DFT results

PET-OMAD-S (machine-learned potential) gives SrCuPb (space group P63/mmc) (lattice fixed to that of SrCuGe) a C11 of 159.9 GPa, a C12 of 171.7 GPa, a C13 of 66.14 GPa, a C33 of 80.70 GPa and a C44 of 34.03 GPa.